Computed values

PBEsol on r²SCAN+rVV10 geometries predicts that a freestanding HfO2 membrane with (001) faces and 6 cation layers, derived from the polar oIII polymorph (Pca2_1) (polar axis c, 1×2 cell, with 2 × (OH⁻ added on the positive face and H⁺ added on the negative face), doped with 1 N for O and 1 F for O per 52 Å² cell, dopants in the outermost cation layer at the polarization's negative face) (remark: not checked against measurements) has a solution energy (taking up HF and NH3 and giving off H2O) of 0.079 eV per N.